Computed values

monoclinic NpNa$_{2}$Rb$_{3}$O$_{6}$ in No. 12 by DFT-HSE06 -> calculated direct band gap 3.32 eV, calculated E$_{g}$ (with SOC) 2.88 eV, calculated min. direct gap (incl. SOC) 2.91 eV
monoclinic HoP$_{5}$O$_{14}$ in No. 15 by DFT-r2SCAN (remark: 4f levels left out) -> calculated direct band gap 6.35 eV